DFT results

Formula	System	Functional	Remark	Distance from Ba to its nearest neighbor [Å]
additional Ba atom in F-doped silica glass (SiOF) with 7% F	total cell charge 0, mean over cells of the lowest-energy site	r²SCAN	this method missed its lab check; the glass is a bond-switching model	2.30
Ba interstitial in hydrogenated amorphous silicon carbonitride (a-SiCN:H, 39 at.% H)	total cell charge +1, mean over cells of the lowest-energy site	r²SCAN	this method missed its lab check; the glass is a bond-switching model; charge or spin leaves the guest in some cells	2.57